Computed values

Q: What does rVV10 give for Nb3VSe10 [Pm]?
A: The atomic volume is 26.5 Å3/atom.